Computed values

tetragonal RbSb4F13 (space group I4/m) by HSE06+D3 -> computed E_gap 6.16 eV
tetragonal LuPaPt4 (space group I4mm) by r2SCAN meta-GGA -> net magnetic moment μ 0.00 Bohr magnetons per atom